DFT results

| compound | symmetry | method | result |
|---|---|---|---|
| NaIrAsO₆ | P-31c, No. 163 | r²SCAN | effective hole mass parallel to the ab plane 3.7 m_0 |
| Cs₃At₂Br | P-3m1, No. 164 | r²SCAN+rVV10 | effective hole mass parallel to the ab plane 2.8 m_0; hole effective mass along the c axis 28 m_0 |
| Na₅Ti₂Si₂O₉(PO₄) | P-1, No. 2 | r²SCAN | hole eff. mass (13° from [110]) 4.5 m_0; hole eff. mass (2° from [1−10]) 29 m_0 |
| NbBr₂F₂ | Immm, No. 71 | r²SCAN+rVV10 | hole effective mass along the c axis 2.7 m_0; effective hole mass parallel to a 4.2 m_0 |
| C₁₂H₁₂Cl₂N₄O₄Pd | Cc, No. 9 | r²SCAN+rVV10 | valence-band hole effective mass at an angle of 6° to c 41 m_0 |
| YSc(AsO₄)₂ | I-4m2, No. 119 | r²SCAN | effective hole mass parallel to the ab plane 2.5 m_0; hole effective mass along the c axis 6.1 m_0 |
| CdScIO₆ | P-31c, No. 163 | r²SCAN | effective hole mass parallel to the ab plane 2.8 m_0; hole effective mass along the c axis 4.3 m_0 |
| C₂₀H₁₈N₄O₄ | P-1, No. 2 | r²SCAN+rVV10 | hole mass 11° off the a-axis 3.8 m_0; hole effective mass at 17° from the b axis 16 m_0 |
| RbLaSiS₄ | Pnma, No. 62 | r²SCAN+rVV10 | mh* along b 0.32 m_0; hole effective mass along the c axis 20 m_0 |
| C₁₃H₁₆N₂O₃Pd | P-1, No. 2 | r²SCAN+rVV10 | effective mass of holes at 22° to the ac-plane normal 4.5 m_0; hole eff. mass (17° from [101]) 6.4 m_0; hole mass 19° off the a-axis 38 m_0 |
| MgSc₂Se₄ | I-42d, No. 122 | r²SCAN | effective hole mass parallel to the ab plane 0.74 m_0; hole effective mass along the c axis 0.33 m_0 |
| Hg2VO3(AsO4) | Cm | r²SCAN | hole eff. mass (22° from [101]) 0.82 m_0; mh* along b 1.2 m_0; mh* along [10−1] 9.6 m_0 |
| Rb₂LiLaBr₆ | P2₁/c, No. 14 | r²SCAN+rVV10 | mh* (⊥ ab plane) 3.4 m_0; mh* along b 5.7 m_0; effective hole mass parallel to a 5.7 m_0 |
| Ba₂Cu₂UTe₅ | C2/m, No. 12 | r²SCAN+rVV10 | mh* along b 0.42 m_0; hole mass 12° off the a-axis 0.97 m_0; effective hole mass along a direction tilted 12° from the normal to the a–b plane 2.6 m_0 |
| C₂₆H₆F₄N₄S₄ | P-1, No. 2 | r²SCAN+rVV10 | hole mass 8° off the a-axis 4.2 m_0; effective hole mass along a direction tilted 19° from the normal to the a–b plane 13 m_0 |
| Ag₂MgTiS₄ | I-4, No. 82 | r²SCAN | effective hole mass parallel to the ab plane 1.2 m_0; hole effective mass along the c axis 1.8 m_0 |
| Na₂Mg₂NiH₆ | Pnma, No. 62 | r²SCAN | mh* along b 0.44 m_0; hole effective mass along the c axis 23 m_0 |
| Zn₃Mn₉O₁₆ | P-4m2, No. 115 | r²SCAN+U | effective hole mass parallel to the ab plane 8.1 m_0; hole effective mass along the c axis 1.7 m_0 |
| C6H14Ge3N2O6 | P21212 | r²SCAN+rVV10 | effective hole mass parallel to a 6.0 m_0; mh* along b 6.9 m_0 |
| RbK₂Tl₃Cl₆ | C2/m, No. 12 | r²SCAN+rVV10 | valence-band hole effective mass at an angle of 8° to c 3.5 m_0; mh* along b 3.9 m_0; effective mass of holes at 8° to the bc-plane normal 13 m_0 |
| Ca₂GaAlO₅ | Ima2, No. 46 | r²SCAN | hole effective mass along the c axis 0.70 m_0; mh* along b 1.3 m_0 |
| Mg₂InOsO₆ | R3, No. 146 | r²SCAN | effective hole mass parallel to the ab plane 5.3 m_0; hole effective mass along the c axis 6.8 m_0 |
| RaSeO₃ | P2₁/m, No. 11 | r²SCAN | hole eff. mass (7° from [10−1]) 1.6 m_0; effective mass of holes at 22° to the bc-plane normal 2.0 m_0; mh* along b 5.2 m_0 |
| ZnBeSi₂N₄ | I-4, No. 82 | r²SCAN | effective hole mass parallel to the ab plane 1.5 m_0; hole effective mass along the c axis 26 m_0 |
| GaZrF₅ | C2/c, No. 15 | r²SCAN | effective hole mass along a direction tilted 8° from the normal to the a–b plane 1.2 m_0; mh* along b 2.4 m_0; hole mass 8° off the a-axis 3.2 m_0 |
| MnV(P₂O₇)₂ | P1, No. 1 | r²SCAN+U | hole eff. mass (5° from [111]) 4.9 m_0; hole eff. mass (15° from [10−1]) 18 m_0; hole eff. mass (15° from [1−10]) 33 m_0 |
| Na₂AgYBr₆ | R3, No. 146 | r²SCAN+rVV10 | effective hole mass parallel to the ab plane 4.5 m_0; hole effective mass along the c axis 3.5 m_0 |
| Tl₃Tb₂HoTe₆ | C2/m, No. 12 | r²SCAN+rVV10 | mh* (⊥ ab plane) 0.16 m_0; effective hole mass parallel to a 0.27 m_0; mh* along b 0.27 m_0 |
| ZnNiPdF₆ | P-31c, No. 163 | r²SCAN+U | effective hole mass parallel to the ab plane 3.5 m_0; hole effective mass along the c axis 2.5 m_0 |
| C₈H₁₃N₂O₅P | Pc, No. 7 | r²SCAN+rVV10 | hole mass 8° off the a-axis 2.7 m_0; effective hole mass along a direction tilted 8° from the normal to the a–b plane 12 m_0; mh* along b 22 m_0 |
| AgI₄ | P1, No. 1 | r²SCAN+rVV10 | hole eff. mass (19° from [111]) 0.49 m_0; effective mass of holes at 31° to the bc-plane normal 2.5 m_0; hole eff. mass (19° from [1−11]) 9.0 m_0 |
| Ca₂SnVO₆ | P2₁/c, No. 14 | r²SCAN+U | effective mass of holes at 21° to the bc-plane normal 3.4 m_0; mh* along b 4.9 m_0 |